Within r2SCAN, Ta3Fe (P4/mmm) is found to have an electronic density of states near the Fermi level (within about 0.2 eV) of 0.703 states/eV per atom, a mean carrier speed at the Fermi energy of 4.934 10⁵ m/s, a DOS spin polarization near E_F of 22.65 % and a largest on-site spin moment of 1.642 Bohr magnetons.
Within PBEsol, CaCd2P2 (P-3m1) (remark: doubtful) is found to have a total (electronic + ionic) dielectric constant of 22.6.
Within LDA, V3S2Se4 (P-3m1) (remark: doubtful: it includes the strain energy of another functional's geometry) is found to have a formation energy from the elements of -0.79 eV per atom.
Ti2CO (I4_1/amd) was studied in LDA, where its electronic density of states near the Fermi level (within about 0.2 eV) equals 0.389 states/eV per atom.
Within PBEsol, CsRb2K2H5 (C2/m) (remark: doubtful) is found to have a hole effective mass m_h* harmonically averaged over directions of 0.828 m0.
Within HSEsol, Rb4MgP2 (R-3m) (remark: without LO-TO splitting) is found to have a maximum zone-center phonon frequency (no LO-TO splitting) of 478 cm⁻¹.
hexagonal potassium bismuthide (P6_3/mmc) was studied in LDA (remark: doubtful: the gap is so narrow that the bands may be crossed or inverted), where its computed direct gap E_g,dir equals 0.139 eV.
Within HISS, MnFe2Co3 (P4/mmm) (-1.2% biaxial strain in the (110) plane) is found to have an average volume per atom of 11.9 Å³/atom.